Simulation summary

transition-state theory on r2SCAN+rVV10 gives a single indium adatom at the B-type step edge, with its triangular microfacet, on silver (111) (remark: this method missed its lab check on barriers; the prefactor is assumed, and may be tenfold off; only a scale, as the barrier is under 3 kT) a step-down rate per path via exchange with a step-edge atom at 100 °C of 7.1e+10 s⁻¹, a step-down rate per path via exchange with a step-edge atom at 250 °C of 1.5e+11 s⁻¹ and a step-down rate per path via exchange with a step-edge atom at 400 °C of 2.2e+11 s⁻¹.